Computed values

We ran transition-state theory on r2SCAN+rVV10 on the reaction MoCl5 → MoCl4* + Cl* (opening one of the surface's Si-O bonds) on low-cristobalite SiO2(101) carrying 4.9 surface-bound Cl per nm² (1.63 nm² periodic slab, gas held at 10 Pa) (remark: this method missed its lab check on sticking probabilities; a lower path may exist; with estimated vibrations) and found that its log10 of the prefactor of the reaction from the adsorbed state in s⁻¹ (250 °C) is 11.7 and its log10 of the rate constant of the reaction from the adsorbed state in s⁻¹ (250 °C) is -19.1.

We ran transition-state theory on r2SCAN+rVV10 on the reaction [C2H5O]* + Mo(cht)(CO)3 → [C2H5O]Mo(cht)(CO)2* + CO (Mo(cht)(CO)3 = tricarbonyl(cycloheptatriene)molybdenum) at a full inhibitor layer of ethanol (bound by EtOH → C2H5O* + ½ H2; 6.7 per nm²), less one molecule per cell, on clean (110) facet of W (1.48 nm² periodic slab, gas held at 10 Pa) (remark: not checked against measurements; from a constrained structure, not a true saddle; other bonds change too; the reference layer relaxed to a lower form; the top is only an upper limit; the top may be a constrained point on the way into the layer; with estimated vibrations) and found that its log10 of the prefactor of the reaction from the adsorbed state in s⁻¹ (250 °C) is 9.8 and its log10 of the rate constant of the reaction from the adsorbed state in s⁻¹ (250 °C) is -3.1.